Simulation summary

Formula, Symmetry, System, Method, Remark, γ_surf [J m-2]
TaRu₃Ge₂, #123, "(101)-oriented surface, 11.4-Å-thick slab", LDA, doubtful: it includes the strain energy of another functional's geometry, 2.31
Ba₂Ag₂AsSb, #187, "(112̄0)-oriented surface, 9.4-Å-thick slab", LDA, doubtful: it includes the strain energy of another functional's geometry, 0.80
Ga₅Ge, #65, "(010)-oriented surface, 11.9-Å-thick slab", PBEsol, -, 0.64
MgScNiCu, F-43m, "(110) surface, 6.6 Å film", LDA, doubtful: it includes the strain energy of another functional's geometry, 1.69
Mn₂ZnC, #160, "(112̄0)-oriented surface, 5.6-Å-thick slab", MACE-MPA-0 (machine-learned potential), -, 2.09
La2ScZn, P4mm, "(110) surface, 10.0 Å film", r²SCAN+SOC, doubtful: it includes the strain energy of another functional's geometry, 0.83
VCr₂Pt₈, #71, "(001)-oriented surface, 17.3-Å-thick slab", vdW-DF2, doubtful: it includes the strain energy of another functional's geometry, 1.30
Mg₂FeGa₃, #194, "(101̄0)-oriented surface, 4.5-Å-thick slab", r²SCAN, doubtful, 0.78
BaMg₂AuSi, #107, "(100)-oriented surface, 4.5-Å-thick slab", HSEsol, doubtful: it includes the strain energy of another functional's geometry, 0.88
Sc₂InSe, #194, "(112̄0)-oriented surface, 3.6-Å-thick slab", PET-OMAD-S (machine-learned potential), -, 1.06
Zr3Ga3Al, C2/m, "(001) surface, 12.6 Å film", PBEsol, -, 2.01
SrAs, #71, "(100)-oriented surface, 13.7-Å-thick slab", r²SCAN+D3(BJ), -, 0.82
RbSbO₂, #15, "(001)-oriented surface, 9.3-Å-thick slab", BEEF-vdW, doubtful: it includes the strain energy of another functional's geometry, 0.27
orthorhombic LaVO₃, -, "(100)-oriented surface, 11.0-Å-thick slab", PBEsol, not the ground state, 1.30
Zr5AlPb2, I4/mcm, "(101) surface, 12.3 Å film", HSE06, doubtful: it includes the strain energy of another functional's geometry, 1.62
Zr4AgZn, P4/mmm, "(110) surface, 4.6 Å film", HISS+SOC, doubtful: it includes the strain energy of another functional's geometry, 1.85